Computed values

[HSE06@PBE] rhombohedral molybdenum disulfide, 2D sheet, 3 layers (remark: doubtful): electron affinity = 3.98 eV [measured: MoS2 (P63/mmc): electron affinity = 4 eV]
[PBEsol] hexagonal Pt1 Ru1 in P-6m2, #187, (11-20) face, 9.6 Å film: surface energy = 2.75 J/m²
[HSE06] trigonal Hg1 Mg1 Te3 Zn1 in P3m1, #156, (11-20) face, 4.5 Å film: theoretical band gap Eg = 2.82 eV
[PBEsol] PtPdGeSi in P21/m: minimum interatomic distance = 2.410 Å
[PBEsol] NiAs-type PtSn in P6_3/mmc, #194, (10-10) face, 7.1 Å film: work function φ = 4.36 eV
[LDA] 1T-tin disulfide, 2D sheet, 2 layers: electron affinity = 5.56 eV [measured: SnS2 (P-3m1): electron affinity = 4.2 eV]
[r2SCAN] tetragonal Al2 Rh1 Ru1 in P4/mmm, #123, neutral Ru-site vacancy (VRu), 32-atom cell, from the pure elements (remark: doubtful: it includes the strain energy of another functional's geometry): formation energy E_f = 1.93 eV
[PBE+D3(BJ)+SOC] LiCuBr2 in P-4m2, sheet, 1 layer: VBM depth below vacuum = 5.44 eV
[PBEsol] rhombohedral Al4 As2 Ga3 P5 in R3m, #160, Pb at the Al position (PbAl) (site 4 of 4), 8.33% Pb: unit-cell edge length a = 3.930 Å, c = 67.17 Å, mean distance between the dopant and its 4 nearest neighbours = 2.674 Å, relative change in mean atomic volume = 1.807 %
[r2SCAN+rVV10] trigonal S3 Se1 V1 W1 in P3m1, #156, Bi at the vanadium position (Bi(V)), 1 in 4 (remark: doubtful: it includes the strain energy of another functional's geometry): substitution energy E_sub = 5.32 eV
[PBEsol] MgO in Fm-3m, (110) surface, 10.4 Å film: surface energy = 2.36 J/m² [measured: MgO (Fm-3m): mean surface energy = 1 J/m² (298 K, in vacuum or inert gas)]
[PBE] MnZrO3 in R3c (remark: not the ground state): unit-cell edge length a = 5.431 Å, c = 14.57 Å, ρ_calc = 5.199 g/cc, mean distance to the closest neighbouring atom = 2.072 Å, average distance between Zr and its 6 nearest neighbours = 2.126 Å
[optB88-vdW] monoclinic Nb1 Si4 W1 in C2/m, #12, neutral Si-site vacancy (VSi) (next to 2 Nb, 5 Si and 3 W), 36-atom cell, from the pure elements (remark: doubtful: it includes the strain energy of another functional's geometry): formation energy E_f = 2.42 eV
[SevenNet-l3i5 (machine-learned potential)] trigonal Cd1 Ni1 Sn1 Zn1 in P3m1, #156: elastic constant C44 = 12.70 GPa, Poisson's ratio (Voigt–Reuss–Hill average) = 0.380, polycrystalline P-wave velocity = 3.252 km s⁻¹, polycrystalline transverse sound velocity = 1.430 km s⁻¹, Debye temperature ΘD from the average sound velocity = 178.1 K
[PBE] rhombohedral Ag1 Cu3 O2 in R-3m, #166: lowest zone-centre optic mode frequency (negative when imaginary) = 80.49 cm-1
[PBE+D3(BJ)] monoclinic Sn1 Te4 Zr1 in P2/m, #10: average interlayer spacing = 6.345 Å